Calculated properties

When EtOH adsorbed on fluorinated anatase TiO2(101), with 5.2 terminal F and 5.2 bridging F per nm² (molecular adsorption, coverage 0.86 nm⁻²) is calculated with ωB97M-V//r2SCAN+rVV10 (remark: not checked against measurements), the adsorption energy (negative if bound) is -0.63 eV.

When atomic Cl adsorbed on Ni-terminated δ-Ni2Si(100) (axes b < a < c) is calculated with RPBE//rev-vdW-DF2 (remark: the same calculation in rev-vdW-DF2 missed its lab check), the adsorption energy (negative if bound) is -3.08 eV and the formation energy (against HCl(g) and H2(g)) is -0.88 eV.

We ran r2SCAN+rVV10 on HfBr4 on a-SiO2 with 2.1 OSiMe3 and 2.1 OH per nm² (molecular adsorption, coverage 0.69 nm⁻²) (remark: not checked against measurements; distant slab atoms move, so it may depend on the cell's size; one small patch, and a learned potential made the glass; the surface is metastable, as it has a lower form) and found that its adsorption energy (negative if bound) is -1.40 eV.

When Ir(acac)(CO)2 adsorbed on Ir(111) precovered with 5.6 CO per nm² (1.61 nm² cell, acac: acetylacetonate) is calculated with RPBE//rev-vdW-DF2 (remark: the same calculation in rev-vdW-DF2 missed its lab check on clean surfaces), the adsorption energy (negative if bound) is 0.36 eV and the change in adsorption energy from the clean surface (positive if weaker) is 1.33 eV.

We ran rev-vdW-DF2 on CH4 on unpassivated CoSi2(111), Si-Co-Si trilayer-terminated (molecular adsorption, coverage 0.91 nm⁻²) (remark: not checked against measurements) and found that its adsorption energy (negative if bound) is -0.12 eV.

We ran RPBE-D3//r2SCAN+rVV10 on ZnMe2 adsorbed on hydroxylated β-Ga2O3(010), with 5.8 terminal OH and 5.8 bridging OH per nm² (molecular adsorption, coverage 0.73 nm⁻²) (remark: not checked against measurements; at best metastable, as a reacted form is lower in r2SCAN+rVV10) and found that its adsorption energy (negative if bound) is -0.62 eV.

We ran optB88-vdW//rev-vdW-DF2 on NH3(ads) on Al-terminated CuAl2(001), θ phase (remark: the same calculation in rev-vdW-DF2 missed its lab check) and found that its adsorption energy (negative if bound) is -0.91 eV.

When atomic Cl adsorbed on Si-terminated C54-TiSi2(111) precovered with 17.6 Si per nm² (1.36 nm² cell) is calculated with RPBE//rev-vdW-DF2 (remark: the same calculation in rev-vdW-DF2 missed its lab check on clean surfaces; the surface itself rearranges; the layer rearranges into a lower form than its reference; the layer has a lower arrangement that the search missed; the search may have missed a lower arrangement of the layer), the adsorption energy (negative if bound) is -3.47 eV and the change in adsorption energy from the clean surface (positive if weaker) is -0.60 eV.

When SiH3(NMe2) adsorbed on bare RuAl(110) (coverage 1.00 per nm², intact) is calculated with vdW-DF2 (remark: the same calculation in r2SCAN+rVV10 missed its lab check; at best metastable, as a reacted form is lower in r2SCAN+rVV10), the adsorption energy (negative if bound) is -0.62 eV.

We ran RPBE-D3//r2SCAN+rVV10 on NH3 adsorbate on non-crystalline Al2O3 with an areal density of 7.2 OH groups per nm² (molecular adsorption, coverage 0.90 nm⁻²) (remark: not checked against measurements; one small patch, and a learned potential made the glass; the surface is metastable, as it has a lower form) and found that its adsorption energy (negative if bound) is -1.10 eV.

We ran optB88-vdW//rev-vdW-DF2 on N2 on the (111) surface of molybdenum (remark: the same calculation in rev-vdW-DF2 missed its lab check) and found that its adsorption energy (negative if bound) is -1.26 eV and its formation energy (against NH3(g) and H2(g)) is 0.29 eV.

When SiMe2(NMe2)2 adsorbed on bare monoclinic ZrO2(-111) (molecular adsorption, coverage 0.75 nm⁻²) is calculated with ωB97M-V//r2SCAN+rVV10 (remark: not checked against measurements), the adsorption energy (negative if bound) is -2.05 eV.

We ran ωB97M-V//r2SCAN+rVV10 on HBr adsorbed on the clean MgO(100) surface (molecular adsorption, coverage 0.71 nm⁻²) (remark: not checked against measurements; at best metastable, as a reacted form is lower in r2SCAN+rVV10) and found that its adsorption energy (negative if bound) is -0.25 eV.

When BCl3 adsorbed on bare Ru(0001) (coverage 0.99 per nm², intact) is calculated with rev-vdW-DF2 (remark: the same calculation in r2SCAN+rVV10 missed its lab check; at best metastable, as a reacted form is lower in r2SCAN+rVV10), the adsorption energy (negative if bound) is -1.66 eV.

We ran r2SCAN+rVV10 on BCl2 adsorbed on bare Cu(111) (coverage 1.14 per nm², intact) (remark: this method missed its lab check; a lower site may have been missed) and found that its adsorption energy (negative if bound) is -2.56 eV.

When MoCl5 adsorbed on Si-terminated Mo5Si3(110) is calculated with optB88-vdW//rev-vdW-DF2 (remark: the same calculation in rev-vdW-DF2 missed its lab check), the adsorption energy (negative if bound) is -3.77 eV and the formation energy (against Mo(s), HCl(g) and H2(g)) is -4.79 eV.

When H2O2 adsorbate on non-crystalline InGaZnO4 with an areal density of 6.9 OH groups per nm² (molecular adsorption, coverage 0.86 nm⁻²) is calculated with rev-vdW-DF2//r2SCAN+rVV10 (remark: not checked against measurements; one small patch, and a learned potential made the glass; the surface is metastable, as it has a lower form), the adsorption energy (negative if bound) is -1.07 eV.

When SiMe3F adsorbed on bare Ge(100), with buckled dimers (p(2×2)) (coverage 0.78 per nm², intact) is calculated with HSE06-D3//r2SCAN+rVV10 (remark: the same calculation in r2SCAN+rVV10 missed its lab check), the adsorption energy (negative if bound) is -0.66 eV.

We ran rev-vdW-DF2//r2SCAN+rVV10 on atomic F adsorbed on AlN(0001), with NH2 on three in four of the top Al atoms and NH3 on the rest (coverage 1.00 per nm²) (remark: not checked against measurements; the slab has an unscreened polarization field) and found that its adsorption energy (negative if bound) is -2.63 eV and its adsorption energy (against half a free F2 molecule) is -1.45 eV.

When the W(CO)6/monoclinic HfO2(-111) adsorption system, bare surface (molecular adsorption, coverage 0.76 nm⁻²) is calculated with RPBE-D3//r2SCAN+rVV10 (remark: not checked against measurements), the adsorption energy (negative if bound) is -0.53 eV.

When AlMe2(OiPr) adsorbed on TiN(111), with a full layer of O in the places of the next N (molecular adsorption, coverage 1.08 nm⁻²) is calculated with r2SCAN+rVV10 (remark: not checked against measurements; an idealized termination; counts from the monomer, though the vapour can be largely dimers; a bond of the surface opens), the adsorption energy (negative if bound) is -2.19 eV.

When Si2Cl6 adsorbate on a fluorinated wurtzite-type ZnO(10-10) slab, 11.9 F atoms/nm² (molecular adsorption, coverage 0.75 nm⁻²) is calculated with r2SCAN+rVV10 (remark: not checked against measurements; the surface is metastable, as it has a lower form; at best metastable, as a reacted form is lower in r2SCAN+rVV10), the adsorption energy (negative if bound) is -0.73 eV.

When SiCl3CH3 on the (111) surface of nickel is calculated with optB88-vdW//rev-vdW-DF2 (remark: the same calculation in rev-vdW-DF2 missed its lab check), the adsorption energy (negative if bound) is -0.61 eV and the formation energy (against CH4(g), SiH4(g), HCl(g) and H2(g)) is -3.06 eV.

We ran rev-vdW-DF2 on SiH3CH3(ads) on CoSi(100) with Co/Si termination (remark: this method missed its lab check) and found that its adsorption energy (negative if bound) is -1.22 eV and its formation energy (against CH4(g), SiH4(g) and H2(g)) is -0.97 eV.

We ran r2SCAN+rVV10 on SiH3(NiPr2) on 2×1-reconstructed Si0.5Ge0.5(100) with both atoms of each dimer capped by one H (molecular adsorption, coverage 0.82 nm⁻²) (remark: not checked against measurements; one random arrangement of the alloy) and found that its adsorption energy (negative if bound) is -0.46 eV.

We ran r2SCAN+rVV10//rev-vdW-DF2 on Si-terminated PtSi(011) slab (axes b < a < c) carrying adsorbed PtF3 (remark: the same calculation in rev-vdW-DF2 missed its lab check; some starts fell apart, so it may be short-lived) and found that its adsorption energy (negative if bound) is -5.74 eV and its formation energy (against Pt(s), HF(g) and H2(g)) is 0.19 eV.

We ran ωB97M-V//r2SCAN+rVV10 on CH4 adsorbate on OH/NH-terminated β-Si3N4(0001) (6.0 OH nm⁻², 6.0 NH nm⁻²) (molecular adsorption, coverage 0.67 nm⁻²) (remark: not checked against measurements; the surface is metastable, as it has a lower form) and found that its adsorption energy (negative if bound) is -0.18 eV.

We ran rev-vdW-DF2 on AlMeCl2 adsorbed on bare NiSi(010), in the setting Pnma, whose b is the shortest axis (molecular adsorption, coverage 0.89 nm⁻²) (remark: not checked against measurements; may include a relaxation of the slab itself; the thin slab distorts; counts from the monomer, though the vapour can be largely dimers; the surface is metastable, as it has a lower form; at best metastable, as a reacted form is lower in r2SCAN+rVV10) and found that its adsorption energy (negative if bound) is -1.83 eV.

We ran rev-vdW-DF2 on Cl adatom on Rh(111) precovered with 6.0 I atoms per nm² (1.01 nm² surface supercell) (remark: this method missed its lab check on clean surfaces) and found that its adsorption energy (negative if bound) is -3.02 eV and its change in adsorption energy from the clean surface (positive if weaker) is 0.59 eV.

We ran r2SCAN+rVV10 on HfI4 adsorbed on Cl-terminated Si(100)-(2×1) with one Cl per dimer atom (molecular adsorption, coverage 0.85 nm⁻²) (remark: not checked against measurements; at best metastable, as a reacted form is lower in r2SCAN+rVV10) and found that its adsorption energy (negative if bound) is -0.43 eV.

When SiH4 adsorbed on bare 4H-SiC(11-20) (molecular adsorption, coverage 0.93 nm⁻²) is calculated with rev-vdW-DF2//r2SCAN+rVV10 (remark: the same calculation in r2SCAN+rVV10 missed its lab check; at best metastable, as a reacted form is lower in r2SCAN+rVV10), the adsorption energy (negative if bound) is -0.57 eV.

We ran r2SCAN+rVV10 on Hf(NMe2)4 adsorbed on a free monolayer of MoS2 (molecular adsorption, coverage 0.72 nm⁻²) (remark: not checked against measurements) and found that its adsorption energy (negative if bound) is -0.74 eV.